HSE06//r2SCAN+rVV10 run on Cl-substituted α-Al2O3(0001) (initially bare, 2.9 O replaced per nm², 2 Cl per replaced O), in-plane supercell area: 1.37 nm2 (remark: a rebuilt layer, which a real surface needn't reach) finished: HOMO level of the slab's upper half relative to vacuum = -8.42 eV, vacuum-referenced CBM projected on the upper half of the slab = -2.60 eV